{"compound": "HfPtO4", "space_group": "I41md", "method": "PBEsol", "remark": "doubtful", "one-third of the trace of the high-frequency dielectric tensor": 7.429, "mean long-wavelength refractive index": 2.726}
{"compound": "ordered AgCl0.5I0.5", "space_group": "P3m1", "system": "under uniaxial strain of +1% in the [11-20] direction", "method": "PBEsol", "remark": "doubtful", "one-third of the trace of the high-frequency dielectric tensor": 4.977, "mean long-wavelength refractive index": 2.231}
{"compound": "ScIn3AlN5", "space_group": "R3m", "method": "r2SCAN+D3(BJ)-ATM", "remark": "doubtful", "one-third of the trace of the high-frequency dielectric tensor": 6.717, "mean long-wavelength refractive index": 2.592}
{"compound": "Ba3SnS4", "space_group": "Pmm2", "method": "PBEsol", "remark": "doubtful", "one-third of the trace of the high-frequency dielectric tensor": 7.157, "mean long-wavelength refractive index": 2.675}
{"compound": "CdZn5S4Te2", "space_group": "R3", "method": "PBEsol", "remark": "doubtful", "one-third of the trace of the high-frequency dielectric tensor": 7.082, "mean long-wavelength refractive index": 2.661}
{"compound": "ScHTeSe", "space_group": "Cmc21", "method": "AK13", "one-third of the trace of the high-frequency dielectric tensor": 6.853, "mean long-wavelength refractive index": 2.618}
{"compound": "BeCdHgTe3", "space_group": "Cm", "method": "PBEsol", "remark": "doubtful", "one-third of the trace of the high-frequency dielectric tensor": 10.55, "mean long-wavelength refractive index": 3.249}
{"compound": "CsRbAgBi", "space_group": "Ama2", "method": "PBEsol", "remark": "doubtful", "one-third of the trace of the high-frequency dielectric tensor": 7.887, "mean long-wavelength refractive index": 2.808}
{"compound": "CuInSiTe4", "space_group": "I-4", "method": "PBEsol", "remark": "doubtful", "one-third of the trace of the high-frequency dielectric tensor": 11.94, "mean long-wavelength refractive index": 3.455}
{"compound": "Li3VTe4", "space_group": "P-43m", "method": "PBEsol", "remark": "doubtful", "one-third of the trace of the high-frequency dielectric tensor": 4.821, "mean long-wavelength refractive index": 2.196}
{"compound": "NaBiZr2O6", "space_group": "C2/m", "method": "PBEsol", "one-third of the trace of the high-frequency dielectric tensor": 4.229, "mean long-wavelength refractive index": 2.057}
{"compound": "AgCdAsS4", "space_group": "I-4", "method": "EV93", "one-third of the trace of the high-frequency dielectric tensor": 5.367, "mean long-wavelength refractive index": 2.317}